DFT results

We ran HSE06 on r²SCAN+rVV10 geometries on an M-phase (P21/c) Hf0.5Zr0.5O2 (-111) film with 2 layers of metal ions and vacuum on both sides (Hf planes alternating with Zr planes, no capping or adsorbates) (remark: not checked against measurements; the k-mesh can miss a band edge) and found that its electron affinity (from the bulk band edge, face with the higher vacuum level) is 2.40 eV and its electron affinity (from the bulk band edge, face with the lower vacuum level) is 2.34 eV.

When polar orthorhombic (Pca21) HfO2 with Yb on 12.5% of the cation sites and compensating vacancies on 3.12% of the O sites (all stresses relaxed to zero, one SQS model Hf28Yb4O62, homogeneous (not domain-wall) switching with polar and spacer layers swapped) is calculated with r²SCAN+rVV10, the mean travel of the anions relative to the cations is 0.492 Å and the effective charge of an anion over its travel is -1.96 e.

We ran LC-ωPBE-D3(BJ)/SMD//B3LYP-D4 on the formation of SiH3(NH2) and Si(OH)(NH2)3 from NH3 and Si(OH)(NH2)2(NHSiH3) in aqueous solution (1 molar in pure water, molecules treated as undissociated, explicit solvent omitted) (remark: checked against only a few measurements) and found that its Gibbs energy of reaction at 25 °C is 11.9 kJ/mol.

We ran DFT (r2SCAN) on a Zn atom (neighbours O at 2.00, 2.02, 2.03 and 2.44 Å; H at 1.59 Å; nearest metal Zn at 2.85 Å; 1.59 Å from the defect) at interstitial H (charge -1; as H on metal; nearest metals Zn at 1.6 Å, In at 2.1 Å, Zn at 2.8 Å, In at 3.0 Å and Ga at 3.3 Å) in InGaZnO4 in the amorphous state (remark: such values missed their lab check; a learned potential made the glass; usually not the lowest form at this charge) and found that its quadrupole coupling C_Q of ⁶⁷Zn is -22.0 MHz and its field-gradient asymmetry η is 0.53.

We ran r²SCAN+rVV10 on an AbA BaB-stacked van der Waals heterostructure of monolayer MoSSe (Se-Mo-S, Se side down) on monolayer WSe2 (stacking listed bottom to top, anions in uppercase, layers strained to a common in-plane lattice constant) (remark: not checked against measurements) and found that its interlayer spacing between the facing atomic planes is 3.279 Å, its electrostatic potential step (vacuum above minus below) is -763.0 mV, its interlayer shear mode of rigid layers is 17.0 cm-1, its interlayer breathing mode of rigid layers is 29.2 cm-1 and its electron transfer from the lower layer to the upper is 0.93 ×10¹² cm⁻².

When an isolated neutral Co–Ir atom pair (lowest-lying state found, measured from the free-atom dissociation limit) is calculated with scalar-relativistic ωB97M-V (remark: not checked against measurements; lacks spin-orbit coupling, which matters here), the interaction energy (1 Å apart) is 140.6 eV, the interaction energy (1.1 Å apart) is 83.90 eV, the interaction energy (1.2 Å apart) is 50.05 eV, the interaction energy (1.3 Å apart) is 29.76 eV, the interaction energy (1.4 Å apart) is 17.54 eV and the interaction energy (1.5 Å apart) is 9.911 eV.

When gaseous SiCl3(OCH2CF3)⁺ (doublet, cation of: trichloro(2,2,2-trifluoroethoxy)silane) is calculated with ωB97X-D3(BJ), the shortest Si-Cl distance (center to ligand) is 1.984 Å, the longest Si-Cl distance (center to ligand) is 1.998 Å, the Si-O distance is 1.748 Å, the smallest Cl-Si-Cl angle is 113 degrees, the largest Cl-Si-Cl angle is 115 degrees and the smallest Cl-Si-O angle is 103 degrees.

When the reaction O-H* + Hf(NMe2)4 → O-Hf(NMe2)3* + HNMe2 (Hf(NMe2)4 = tetrakis(dimethylamido)hafnium) at a full inhibitor layer of butanoic acid (bound by nPrCOOH + OH* → C4H7O2* + H2O; 3.4 per nm²), less one molecule per cell, on amorphous SiO2 film surface with an areal OH density of 4.1/nm² (lateral cell area 1.45 nm², under 10 Pa of gas) is calculated with transition-state theory on HSE06-D3(BJ)//r²SCAN+rVV10 (remark: not checked against measurements; from a constrained structure, not a true saddle; one patch of a glass that a learned potential made; the slab has a lower form; the true top may be higher; with estimated vibrations), the log10 of the net rate per site in s⁻¹, ignoring competing reactions (150 °C) is 1.7, the log10 of the net rate per site in s⁻¹, ignoring competing reactions (250 °C) is 0.3 and the log10 of the net rate per site in s⁻¹, ignoring competing reactions (350 °C) is -0.5.